Computed values

initial complex of TaHCl4 with BH3 on the gas-phase ligand-exchange pathway to TaH2Cl3 + BH2Cl, spin multiplicity 1 | ωB97X-D3(BJ) | H-B Mayer bond order (additional bond between the two reactants): 0.61 | total Hirshfeld charge on the first reactant's atoms: 0.08 e
the reactant complex of the gas-phase ligand exchange TaH2I3 + BH3 → TaH3I2 + BH2I, singlet | ωB97X-D3(BJ) | H-B Mayer bond order (additional bond between the two reactants): 0.66 | total Hirshfeld charge on the first reactant's atoms: 0.06 e